| crystal | symmetry | case | functional | atomic volume [Å3/atom] |
|---|---|---|---|---|
| Ta4Nb3C7 | R-3m | +1% biaxial strain in the (0001) plane | PBE | 11.4 |
| Cr2Co21B6 | Fm-3m | - | PBE | 9.6 |
| ordered Sn0.25Ge0.5625Si0.1875 | P3m1, no. 156 | ε_[0001] = +3%, uniaxial | PET-OMAD-S (machine-learned potential) | 25.4 |
| HfZrNb2O8 | P2/m | -0.8% uniaxial strain along [001] | PBE | 10.7 |